Calculations on tetragonal intermetallic La₂FeRuAl₆ (P4/mmm) (superlattice period 2 + 2) with GGA-PBEsol yield a formation enthalpy of -0.4 eV/atom.

With vdW-DF-cx, we obtain for cubic intermetallic YCu₄In (F-43m) (remark: doubtful: it includes the strain energy of another functional's geometry) a formation enthalpy of -0.3 eV/atom.

Calculations on cubic intermetallic Ag₃Pt (Pm-3m) with mBEEF (remark: doubtful: it includes the strain energy of another functional's geometry) yield a formation enthalpy of 0.0 eV/atom.

Calculations on trigonal intermetallic Ni₂Au (P-3m1) with RPA@PBEsol (remark: doubtful: it includes the strain energy of another functional's geometry) yield a formation enthalpy of 0.2 eV/atom.